{"compound": "hexagonal TaN", "space_group": "P-6m2, No. 187", "system": "Al diffusion via vacancies, on Ta's site, paired with a vacancy of Ta", "method": "RPBE on r2SCAN geometries", "remark": "the same calculation in r2SCAN missed its lab check; a structure wasn't relaxed in its final electronic state", "extrinsic diffusion activation energy (fixed vacancy concentration) [eV]": 2.67}
{"compound": "Ru(0001) surface with a 1/4 ML p(2×2) oxygen adlayer in hcp hollow sites", "system": "surface Ru atom (bonded to 9 Ru, and to C of the adsorbate; 1.2 Å below the adsorbate-free surface's top heavy atom) beside intact adsorbed Pt(MeCp)Me3, coverage 0.99 per nm²", "method": "r2SCAN ΔSCF on r2SCAN+rVV10 geometries", "remark": "its lab check passed, but had no case like this; partly dissociated, with a bond stretched by over 18%", "Ru 3d5/2 core-level binding energy relative to EF (calibrated against one experimental peak) [eV]": 279.58, "Ru 3d5/2 binding energy shift relative to the substrate peak [eV]": -0.42, "initial-state Ru 3d5/2 chemical shift referenced to the substrate signal [eV]": -0.38, "final-state contribution to the Ru 3d5/2 core-level shift relative to the substrate peak [eV]": -0.04}
{"compound": "reaction SnCl2(g) + Si2H6(g) → Sn(SiH3)Cl(g) + SiH3Cl(g)", "method": "transition-state theory with Eckart tunneling on PBE0-D3(BJ)//ωB97X-D3(BJ)", "remark": "not checked against measurements", "decadic logarithm of the reaction rate constant in cm³ per molecule per second at 100 °C in the high-pressure limit": -29.2, "decadic logarithm of the reaction rate constant in cm³ per molecule per second at 200 °C in the high-pressure limit": -26.1, "decadic logarithm of the reaction rate constant in cm³ per molecule per second at 300 °C in the high-pressure limit": -24.0, "decadic logarithm of the reaction rate constant in cm³ per molecule per second at 400 °C in the high-pressure limit": -22.6}
{"compound": "reaction RuCp2* + H* → Ru(Cp)* + CpH* on Al-terminated RuAl(100)", "method": "rev-vdW-DF2", "remark": "this method puts whole depositions too far uphill", "reaction energy E_rxn, non-interacting separate adsorbates [eV]": -1.95}
{"compound": "Ru in place of one Co atom 3.8 Å below the Si-terminated CoSi2(111) surface", "method": "BEEF-vdW on rescaled rev-vdW-DF2 geometries", "remark": "the same calculation in rev-vdW-DF2 missed its lab check on pure metals; the thin clean slab is slightly more stable with its upper planes slid; a whole plane shifted sideways, so it may depend on the slab's size", "substitution energy ΔE_sub (Ru source: solid Ru, Co sink: bulk ferromagnetic Co) [eV]": 0.72}
{"compound": "gas-phase reaction Ti(SiMe3)(OMe)3 → Ti(OMe)3 + SiMe3", "method": "CCSD(T)//PBE0-D3(BJ)", "remark": "not checked against measurements", "enthalpy of bond dissociation at 298 K [kJ/mol]": 207.7}
{"compound": "cubic BN", "space_group": "F-43m, No. 216", "system": "interstitial H atom at a coherent twin interface on the (111) plane, a rotation twin, charge +1", "method": "r²SCAN", "Bader charge on H at the most stable fault site [e]": 0.22, "dNN(H), lowest-energy fault site [Å]": 0.996, "Bader charge of H far from the fault [e]": 0.25, "shortest interatomic distance to H at a site far from the fault [Å]": 1}
{"compound": "amorphous In-Ga-Zn oxide (In:Ga:Zn = 1:1:2)", "system": "O atom (bonded to 1 In, 1 Ga and 1 Zn; 2.84 Å from the defect) at interstitial H (charge -1; as a hydroxyl; nearest metals Ga at 2.5 Å, Zn at 2.8 Å, In at 2.9 Å, Ga at 3.0 Å and Zn at 3.3 Å)", "method": "r²SCAN", "remark": "such values missed their lab check; a learned potential made the glass; metals trap two of the electrons, and in HSE06 such forms are almost never as stable as charge +1; includes a lasting rearrangement of the glass", "¹⁷O NMR quadrupolar coupling parameter C_Q [MHz]": 4.30, "quadrupole asymmetry parameter η": 0.72}
{"compound": "second transition state in the aqueous cleavage of the Ge-H bond of Ge(SiH3)2F-H (a cluster model of SiGe) by HF", "system": "3 further explicit waters, etchant at 1 mol/L, associative path; at this point: Ge-H breaks and H transfer", "method": "B3LYP-D4/C-PCM", "r(Ge–H_leaving) [Å]": 1.910, "abs(ν_imag) [1/cm]": 1026}
{"compound": "InP", "system": "Te dopant on a P site (Te_P), charge +1, no free-carrier scattering", "method": "r2SCAN + T-matrix and Boltzmann transport", "remark": "this method missed its lab check on dopants that give free carriers; the defect's scattering is probably a little low", "n_defect for a 10% reduction in κL at 300 K [cm^-3]": 1.6e+18, "n_defect for a 50% reduction in κL at 300 K [cm^-3]": 4.5e+19}
{"compound": "molybdenum at the coincidence-lattice interface between Ru(0001) and the Si-terminated (111) face of cubic 3C-SiC", "system": "one solute atom per 0.76 nm², matched at 4:3 surface cells, rotated by 30°, SiC strained by 1.4% and 1.4%", "method": "PBEsol", "remark": "the same calculation in r2SCAN missed its lab check; an idealized interface, with no sites tried inside the SiC", "Rice-Wang strengthening energy per solute atom (positive = strengthening, negative = embrittling), solute remaining on the Ru surface [eV]": 0.15}
{"compound": "AlN in the flat-layer P6_3/mmc-type hexagonal structure (planarity imposed), 33.3% of cation sites occupied by Sc", "system": "clamped to the wurtzite phase's (0001) plane at +2% biaxial strain, one quasi-random Al32Sc16N48 cell", "method": "HSE06 on r2SCAN+rVV10 geometries", "remark": "not checked against measurements", "relative energy (wurtzite film = 0) [meV per formula unit]": 112.2}